DFT results

Crystal; Space group; System; Theory; Length of the most stretched Si–O bond at 15% tensile strain [Å]; Length of the most stretched Si–O bond at 15.8% tensile strain [Å]; Length of the most stretched Si–O bond at 16.5% tensile strain [Å]; Length of the most stretched Si–O bond at 18% tensile strain [Å]; Length of the most stretched Si–O bond at 21% tensile strain [Å]; Length of the most stretched Si–O bond at 24% tensile strain [Å]
SiO2; P3121; α-quartz structure, in uniaxial strain normal to (11-20), lateral lattice held; r²SCAN; 1.668; 1.675; 1.681; 1.693; 1.720; 1.750